Ir(acac)(CO)2 on the Ir(211) surface with a preadsorbed H coverage of 5.5 nm⁻², 1.82 nm² cell, acac: acetylacetonate | rev-vdW-DF2 (remark: an adsorbed state may be short-lived) | d_min(Ir_ads-Ir_surf): 2.63 Å | nearest-neighbour O_ads–Ir_surf distance: 2.17 Å | nearest-neighbour C_ads–Ir_surf distance: 1.97 Å | maximum C–C bond distance in the adsorbate: 1.50 Å | length of the longest C-O bond within the adsorbed species: 1.26 Å | length of the Ir–O bond in the adsorbed state: 2.14 Å